Measurements on CuSbS2 (Pnma) find an ionisation energy of 4.98 eV (XPS).
Task: estimate the r2SCAN result for chalcostibite CuSbS2 (100) (6.0 Å thin film).
Answer: ionization potential 5.1 eV

Q: What does MS2 give for the (010) surface of MgCd2ZnTe4 [Cm] (11.5 Å film)?
A: The ionization potential is 5.5 eV.

Experimentally, SnO (P4/nmm) has an ionisation energy of 4.65 eV (film, p-type, measured in air, photoelectron spectroscopy in air).
Q: What does PBE+D3(BJ) give for a 2D sheet of SnO [No. 31] (1-layer slab)?
A: The ionization potential is 5.4 eV.

Q: What does PBE give for beta-GaAlO3 (100) (17.9 Å thin film)?
A: The ionization potential is 7.1 eV.

Task: estimate the PBE+D3(BJ) result for a 2D sheet of YInTe2Cl2 [No. 7] (2-layer) (remark: doubtful).
Answer: ionization potential 5.3 eV

Task: estimate the PBE result for the (001) surface of PbSeO3 [P21/m] (12.8 Å film).
Answer: ionization potential 5.9 eV

In experiments on SiO2 (amorphous), the ionisation energy is 9.4 eV.
Task: estimate the HSE06@PBE result for SiO2 (010) [No. 9] (4.4 Å thin film).
Answer: ionization potential 9.7 eV

Task: estimate the r2SCAN+rVV10 result for a 2D sheet of GeBi2Te4 [No. 166] (2-layer).
Answer: ionization potential 5.0 eV

Q: What does r2SCAN give for chalcopyrite-type ZnSnSb2 (110) (4.4 Å thin film)?
A: The ionization potential is 5.0 eV.

Q: What does SCAN give for InGa2N3 (110) [No. 36] (9.9 Å thin film)?
A: The ionization potential is 5.7 eV.

Q: What does PBE give for ordered Hf0.5Ti0.5O2 (010) [No. 11] (5.5 Å thin film) (remark: doubtful: the cell's symmetry or starting geometry may have kept it from a lower structure)?
A: The ionization potential is 7.3 eV.

Q: What does HSE06 give for a 2D sheet of InSbSeTe2 [No. 160] (1-layer slab)?
A: The ionization potential is 5.8 eV.

Task: estimate the PBE+D3 result for the (100) surface of AgP2 [P21/c] (11.3 Å film).
Answer: ionization potential 3.8 eV

Q: What does optB88-vdW give for AlBN2 (010) [No. 8] (8.2 Å thin film)?
A: The ionization potential is 5.0 eV.

Task: estimate the vdW-DF-cx result for 3R-CuInO2 (11-20) (8.4 Å thin film).
Answer: ionization potential 4.6 eV

Task: estimate the PBEsol+D3 result for the (11-20) surface of CuPt-ordered In2AsSb [R3m] (8.9 Å film).
Answer: ionization potential 4.7 eV